Computed values

tetragonal SrTiO3 (I4/mcm), vacancy of O next to a vacancy of Ti, charge -1, spin 1/2, on the O site with 4 Sr and 2 Ti at a mean 2.49 Å, about C1 symmetry, nucleus: Sr with 11 O at 2.51 to 2.84 Å, 2.51 Å from the atom with the most spin
functional: r2SCAN on HSE06 geometries
remark: this charge is never the stable one; some of the distortion may be the host's own; the isotropic part lacks core polarization
a_iso(⁸⁷Sr): 3.85 MHz
b(⁸⁷Sr) (hyperfine convention A∥ = a + 2b): -0.16 MHz